α-Al2O3 in R-3c, Ge on Al's site next to La on Al's site, charge 0, spin 1/2, about C1 symmetry, nucleus: O with 2 Al at 1.81 to 1.94 Å, 1 Ge at 1.98 Å and 1 La at 2.15 Å, 1.98 Å from the atom with the most spin
functional: HSE06
remark: this charge is never the stable one
¹⁷O A-tensor eigenvalue of smallest magnitude: -27.7 MHz
¹⁷O principal hyperfine coupling constant (middle by magnitude): -27.8 MHz
principal component of A(¹⁷O) with the largest absolute value: -60.0 MHz
core-polarization contribution to the ¹⁷O isotropic hyperfine coupling constant: 8.19 MHz

monoclinic ZrO2 in P21/c, Al on Zr's site next to Sc on Zr's site, charge -1, spin 1/2, about C1 symmetry, nucleus: O with 1 Al at 2.05 Å, 1 Zr at 2.31 Å and 1 Sc at 2.37 Å, with the most spin
functional: HSE06
remark: this charge is never the stable one
¹⁷O A-tensor eigenvalue of smallest magnitude: 81.5 MHz
¹⁷O principal hyperfine coupling constant (middle by magnitude): 82.4 MHz
principal component of A(¹⁷O) with the largest absolute value: -310 MHz
core-polarization contribution to the ¹⁷O isotropic hyperfine coupling constant: 112 MHz

MgO (magnesium monoxide) in Fm-3m, no. 225, complex of a substitutional N impurity at the O site and a substitutional F impurity at the O site, charge +1, spin 1/2, about C2 symmetry, nucleus: O with 6 Mg at 2.08 to 2.14 Å, 2.96 Å from the atom with the most spin, mean of 2 alike
functional: HSE06
¹⁷O A-tensor eigenvalue of smallest magnitude: 0.93 MHz
¹⁷O principal hyperfine coupling constant (middle by magnitude): 0.93 MHz
principal component of A(¹⁷O) with the largest absolute value: -3.96 MHz
core-polarization contribution to the ¹⁷O isotropic hyperfine coupling constant: 1.08 MHz

HfO2 (hafnium(IV) oxide) in Pca21, no. 29, complex of interstitial H and a substitutional F impurity at the O site, charge -1, spin 1/2, on the O site with 3 Hf at a mean 2.10 Å, about C1 symmetry, nucleus: O with 3 Hf at 2.07 to 2.15 Å, 2.07 Å from the atom with the most spin
functional: HSE06
remark: this charge is never the stable one; the electron may be partly the host's own
¹⁷O A-tensor eigenvalue of smallest magnitude: -5.42 MHz
¹⁷O principal hyperfine coupling constant (middle by magnitude): -5.60 MHz
principal component of A(¹⁷O) with the largest absolute value: -21.6 MHz
core-polarization contribution to the ¹⁷O isotropic hyperfine coupling constant: 3.70 MHz

β-Ga2O3 in C2/m, Li on Ga's site next to Sn on Ga's site, charge 0, spin 1/2, on the Ga site with 6 O at a mean 2.00 Å and the Ga site with 6 O at a mean 2.00 Å, about C1 symmetry, nucleus: O with 2 Ga at 1.90 to 2.05 Å and 1 Li at 2.15 Å, with the most spin
functional: HSE06
¹⁷O A-tensor eigenvalue of smallest magnitude: 80.2 MHz
¹⁷O principal hyperfine coupling constant (middle by magnitude): 82.9 MHz
principal component of A(¹⁷O) with the largest absolute value: -315 MHz
core-polarization contribution to the ¹⁷O isotropic hyperfine coupling constant: 113 MHz

cubic yttrium sesquioxide, complex of a substitutional N impurity at the O site and a substitutional N impurity at the O site, charge -1, spin 1/2, about C2 symmetry, nucleus: O with 4 Y at 2.25 to 2.32 Å, 2.99 Å from the atom with the most spin, mean of 2 alike
functional: HSE06
remark: this charge is never the stable one
¹⁷O A-tensor eigenvalue of smallest magnitude: -0.09 MHz
¹⁷O principal hyperfine coupling constant (middle by magnitude): -0.14 MHz
principal component of A(¹⁷O) with the largest absolute value: -3.72 MHz
core-polarization contribution to the ¹⁷O isotropic hyperfine coupling constant: 0.83 MHz

HfSiO4 (hafnium(IV) silicate) in I41/amd, no. 141, substitutional Mn impurity at the Hf site, charge -2, spin 5/2, about D2d symmetry, nucleus: O with 1 Si at 1.60 Å, 1 Hf at 2.03 Å and 1 Mn at 2.42 Å, 2.42 Å from the atom with the most spin, mean of 4 alike
functional: HSE06
¹⁷O A-tensor eigenvalue of smallest magnitude: -3.38 MHz
¹⁷O principal hyperfine coupling constant (middle by magnitude): -3.59 MHz
principal component of A(¹⁷O) with the largest absolute value: -6.91 MHz
core-polarization contribution to the ¹⁷O isotropic hyperfine coupling constant: 0.45 MHz

ordered Hf0.5Zr0.5O2 in Pc, no. 7, complex of interstitial H and a substitutional Si impurity at the Hf site, polar orthorhombic phase, Hf and Zr in alternate (001) planes, charge 0, spin 1/2, about C1 symmetry, nucleus: O with 1 Si at 1.64 Å, 1 Hf at 2.12 Å and 1 Zr at 2.26 Å, 1.64 Å from the atom with the most spin
functional: HSE06
remark: this charge is never the stable one
¹⁷O A-tensor eigenvalue of smallest magnitude: -20.6 MHz
¹⁷O principal hyperfine coupling constant (middle by magnitude): -21.2 MHz
principal component of A(¹⁷O) with the largest absolute value: -38.2 MHz
core-polarization contribution to the ¹⁷O isotropic hyperfine coupling constant: 3.91 MHz

α-quartz germanium(IV) oxide, complex of a substitutional Y impurity at the Ge site and a substitutional Si impurity at the Ge site, charge 0, spin 1/2, about C1 symmetry, nucleus: O with 1 Ge at 1.70 Å and 1 Y at 2.08 Å, 2.87 Å from the atom with the most spin
functional: HSE06
remark: a lower, rearranged state exists
¹⁷O A-tensor eigenvalue of smallest magnitude: -1.93 MHz
¹⁷O principal hyperfine coupling constant (middle by magnitude): -2.07 MHz
principal component of A(¹⁷O) with the largest absolute value: -25.4 MHz
core-polarization contribution to the ¹⁷O isotropic hyperfine coupling constant: 6.44 MHz

wurtzite zinc monoxide in P63mc, no. 186, complex of interstitial Li and a substitutional Cu impurity at the Zn site, charge +1, spin 1/2, about C1 symmetry, nucleus: O with 1 Cu at 1.87 Å and 3 Zn at 1.97 to 2.00 Å, 1.87 Å from the atom with the most spin
functional: HSE06
¹⁷O A-tensor eigenvalue of smallest magnitude: 0.77 MHz
¹⁷O principal hyperfine coupling constant (middle by magnitude): 1.59 MHz
principal component of A(¹⁷O) with the largest absolute value: -31.2 MHz
core-polarization contribution to the ¹⁷O isotropic hyperfine coupling constant: 8.46 MHz

quartz (silicon(IV) oxide) in P3221, no. 154, complex of a substitutional S impurity at the O site and a substitutional Mg impurity at the Si site, charge -1, spin 1/2, about C1 symmetry, nucleus: O with 2 Si at 1.61 to 1.62 Å, 3.17 Å from the atom with the most spin
functional: HSE06
¹⁷O A-tensor eigenvalue of smallest magnitude: -8.43 MHz
¹⁷O principal hyperfine coupling constant (middle by magnitude): -8.46 MHz
principal component of A(¹⁷O) with the largest absolute value: -16.2 MHz
core-polarization contribution to the ¹⁷O isotropic hyperfine coupling constant: 1.78 MHz

hexagonal lanthanum sesquioxide, complex of a substitutional Si impurity at the La site and a substitutional Ge impurity at the La site, charge +1, spin 1/2, about C1 symmetry, nucleus: O with 1 Ge at 1.87 Å and 5 La at 2.76 to 3.01 Å, 1.87 Å from the atom with the most spin
functional: HSE06
remark: this charge is never the stable one
¹⁷O A-tensor eigenvalue of smallest magnitude: -24.9 MHz
¹⁷O principal hyperfine coupling constant (middle by magnitude): -24.9 MHz
principal component of A(¹⁷O) with the largest absolute value: -91.6 MHz
core-polarization contribution to the ¹⁷O isotropic hyperfine coupling constant: 18.3 MHz